DFT results

DFT-r2SCAN predicts that ErNiP in P63/mmc (remark: metallic, and in good metals electrons carry most of the heat) has an electronic thermal conductivity by Wiedemann Franz at 300 K of 26 W/(m K), a bulk over shear modulus of 1.95, a longitudinal sound speed of 5.16 km/s, a transverse sound speed of 2.84 km/s, a mean sound speed of 3.17 km/s, a Debye temperature of 372 K and a minimum lattice thermal conductivity of 0.94 W/(m K).
DFT-r2SCAN gives SrPdNpO6 in P-31c a magnetisation of 0.087 T.